Crystal & Space group & Functional & Energy of formation [eV per atom] \\
\hline
Mg$_{6}$AuCu & P4/mmm & GGA-PBEsol & -0.15 \\